First-principles data

formula & system & theory & remark & result \\
\hline
isolated neutral Ti–Ga atom pair & ΔE = E_pair − ΣE_atom, lowest electronic state identified & scalar-relativistic MP2 & not checked against measurements & interaction energy (2 Å apart) 0.772 eV; interaction energy (2.2 Å apart) -0.165 eV \\
an isolated pair of neutral O and S atoms & lowest electronic state found, relative to the separate atoms & scalar-relativistic r²SCAN & not checked against measurements & interaction energy (0.1 Å apart) 9594.4 eV; interaction energy (0.125 Å apart) 6741.3 eV; interaction energy (0.15 Å apart) 4987.3 eV; interaction energy (0.2 Å apart) 2989.1 eV; interaction energy (0.25 Å apart) 1902.8 eV; interaction energy (0.3 Å apart) 1259.2 eV \\
isolated neutral Ge–Tl atom pair & ΔE = E_pair − ΣE_atom, lowest electronic state identified & scalar-relativistic LDA & not checked against measurements; lacks spin-orbit coupling, which matters here & interaction energy (1.1 Å apart) 132.9 eV; interaction energy (1.2 Å apart) 83.24 eV; interaction energy (1.3 Å apart) 52.39 eV; interaction energy (1.4 Å apart) 32.91 eV; interaction energy (1.5 Å apart) 20.42 eV; interaction energy (1.6 Å apart) 12.33 eV \\
isolated neutral C–Nb atom pair & ΔE = E_pair − ΣE_atom, lowest electronic state identified & scalar-relativistic ωB97M-V & not checked against measurements & interaction energy (0.125 Å apart) 11345.6 eV; interaction energy (0.15 Å apart) 8190.9 eV; interaction energy (0.2 Å apart) 4793.9 eV; interaction energy (0.25 Å apart) 3103.1 eV; interaction energy (0.3 Å apart) 2066.2 eV; interaction energy (0.35 Å apart) 1410.9 eV \\